When InAsS (Pnma) is calculated with r2SCAN+rVV10, the shear elastic modulus is 13 GPa and the elastic modulus is 34 GPa.
We ran r2SCAN meta-GGA on Ag2BeSiO4 (Pc) and found that its shear elastic modulus is 43 GPa and its elastic modulus is 117 GPa.
When CuTaMoO6 (P21) is calculated with r2SCAN meta-GGA, the shear elastic modulus is 68 GPa and the elastic modulus is 177 GPa.
We ran r2SCAN meta-GGA on Cu2MgGeO4 (C2/m) and found that its shear elastic modulus is 65 GPa and its elastic modulus is 171 GPa.
We ran r2SCAN+rVV10 on Sc2SnSbTe2 (P-4m2) and found that its shear elastic modulus is 36 GPa and its elastic modulus is 91 GPa.
When Zr3GeC (Cmcm) is calculated with r2SCAN meta-GGA, the shear elastic modulus is 96 GPa and the elastic modulus is 237 GPa.
We ran DFT (PBEsol) on La8Mg2P3S6 (R-3m) and found that its shear elastic modulus is 45 GPa and its elastic modulus is 114 GPa.
We ran r2SCAN meta-GGA on GeSiO4 (Cmmm) and found that its shear elastic modulus is 183 GPa and its elastic modulus is 452 GPa.
We ran r2SCAN meta-GGA on ThMgAsN (P3m1) and found that its shear elastic modulus is 51 GPa and its elastic modulus is 130 GPa.
When Mg2InBi2 (P-3m1) is calculated with r2SCAN meta-GGA, the shear elastic modulus is 11 GPa and the elastic modulus is 29 GPa.
We ran r2SCAN meta-GGA on Ti2SeS3 (P-3m1) and found that its shear elastic modulus is 21 GPa and its elastic modulus is 52 GPa.
We ran r2SCAN meta-GGA on La3Cu4ScO8 (P63/mmc) and found that its shear elastic modulus is 29 GPa and its elastic modulus is 81 GPa.
When WTe7O24 (P-1) is calculated with r2SCAN meta-GGA, the shear elastic modulus is 114 GPa and the elastic modulus is 255 GPa.
When ScHf5CuTe2 (Amm2) is calculated with r2SCAN+rVV10, the shear elastic modulus is 66 GPa and the elastic modulus is 167 GPa.
When Cu3Au3Nb2Te8 (R3m) is calculated with r2SCAN meta-GGA, the shear elastic modulus is 20 GPa and the elastic modulus is 50 GPa.
We ran r2SCAN+rVV10 on CsRb3(SeH)2I2 (R-3m) and found that its shear elastic modulus is 5 GPa and its elastic modulus is 14 GPa.
We ran r2SCAN meta-GGA on Fe3Al2B2 (P2/m) and found that its shear elastic modulus is 136 GPa and its elastic modulus is 327 GPa.
We ran r2SCAN meta-GGA on Zr8C3N4 (C2/m) and found that its shear elastic modulus is 158 GPa and its elastic modulus is 384 GPa.
When Bi2FeScO6 (Pc) is calculated with r2SCAN+U, the shear elastic modulus is 41 GPa and the elastic modulus is 108 GPa.
We ran r2SCAN+U on nickel tantalate (P321) and found that its shear elastic modulus is 97 GPa and its elastic modulus is 251 GPa.
We ran r2SCAN meta-GGA on orthorhombic ZnSnN2 (Pna21) and found that its shear elastic modulus is 70 GPa and its elastic modulus is 183 GPa.
When ZrBeP2 (I-42d) is calculated with r2SCAN meta-GGA, the shear elastic modulus is 12 GPa and the elastic modulus is 35 GPa.
We ran r2SCAN meta-GGA on Cs3SrSiS4I (P21) and found that its shear elastic modulus is 7 GPa and its elastic modulus is 16 GPa.
When Sc2Tc3Si (P63/mmc) is calculated with r2SCAN meta-GGA, the shear elastic modulus is 60 GPa and the elastic modulus is 163 GPa.
When NaLi11P4 (Pm-3m) is calculated with r2SCAN+rVV10, the shear elastic modulus is 40 GPa and the elastic modulus is 93 GPa.
When BaYbF4 (I41/amd) is calculated with r2SCAN meta-GGA, the shear elastic modulus is 30 GPa and the elastic modulus is 79 GPa.
We ran r2SCAN+U on Na2AgCu3O6 (C2/m) and found that its shear elastic modulus is 29 GPa and its elastic modulus is 75 GPa.
We ran DFT (PBEsol) on ScTiOs2 (Fm-3m) and found that its shear elastic modulus is 100 GPa and its elastic modulus is 261 GPa.
When CsSr2LaNi8P8 (P4mm) is calculated with r2SCAN meta-GGA, the shear elastic modulus is 39 GPa and the elastic modulus is 100 GPa.
We ran r2SCAN meta-GGA on Ra2YBiO6 (Fm-3m) and found that its shear elastic modulus is 76 GPa and its elastic modulus is 191 GPa.
We ran r2SCAN+rVV10 on Dy6MgSc2HfS14 (P2/m) and found that its shear elastic modulus is 38 GPa and its elastic modulus is 96 GPa.
We ran r2SCAN meta-GGA on NaHf5Al4C8 (R-3m) and found that its shear elastic modulus is 125 GPa and its elastic modulus is 299 GPa.